HISS gives Ni2RuAl4 (R3m) a calculated energy band gap of 0.00 eV.